GGA-PBEsol predicts that AlSnS2(100) surface (I4/mcm) (7.8 Å slab) has a N(E) within ~0.2 eV of EF of 0.329 states/eV per atom.
HSE gives the (100) surface of Mg3Hg2Se5 (I-4m2) (8.5 Å film) a ⟨dNN⟩ of 2.548 Å, a film thickness measured between the outermost atomic centers of 6.953 Å and a minimum atomic pair distance r_min of 2.502 Å.